Calculated properties

Task: estimate the PET-OMat-S (machine-learned potential) result for an Au2SrSiSe4(010) slab [I222] (slab thickness = 19.3 Å).
Answer: surface energy σ 0.3 J/m²

Q: What does DFT (PBEsol) give for the (110) surface of HfPdCuGa [F-43m] (8.8 Å film)?
A: The surface energy σ is 1.8 J/m².

Task: estimate the HSE06 hybrid DFT result for the (110) surface of InNiSb [F-43m] (8.7 Å film) (remark: doubtful: it includes the strain energy of another functional's geometry).
Answer: surface energy σ 0.6 J/m²

Q: What does DFT-LDA give for a Sn4NiCo(11-20) slab [R-3m] (slab thickness = 4.3 Å) (remark: doubtful: it includes the strain energy of another functional's geometry)?
A: The surface energy σ is 1.0 J/m².

Task: estimate the r2SCAN meta-GGA result for an iron monoaluminide(001) slab [Imma] (slab thickness = 16.3 Å).
Answer: surface energy σ 1.7 J/m²

Task: estimate the MACE-MPA-0 (machine-learned potential) result for an Al2La8Ge(010) slab [C2/m] (slab thickness = 7.8 Å).
Answer: surface energy σ 0.7 J/m²

Q: What does r2SCAN meta-GGA give for an Y3AsS2(11-20) slab [P-3m1] (slab thickness = 5.9 Å)?
A: The surface energy σ is 1.2 J/m².

Q: What does HSE06 hybrid DFT give for a Ga2Ti2Hf(100) slab [P4/mbm] (slab thickness = 3.6 Å) (remark: doubtful: it includes the strain energy of another functional's geometry)?
A: The surface energy σ is 2.2 J/m².

Q: What does DFT (PBEsol) give for a MnTlCs2Cl6(110) slab [Fm-3m] (slab thickness = 14.9 Å)?
A: The surface energy σ is 0.2 J/m².

Q: What does r2SCAN meta-GGA give for a Ni5Sc4Ca(101) slab [P4/mmm] (slab thickness = 12.4 Å)?
A: The surface energy σ is 1.7 J/m².

Q: What does DFT-LDA give for a Co5Se8(001) slab [F-43m] (slab thickness = 9.7 Å) (remark: doubtful: it includes the strain energy of another functional's geometry)?
A: The surface energy σ is 0.5 J/m².

Task: estimate the r2SCAN meta-GGA result for an ordered Cd0.2Hg0.8S0.2Se0.8(100) slab [I-4m2] (slab thickness = 4.3 Å).
Answer: surface energy σ 0.2 J/m²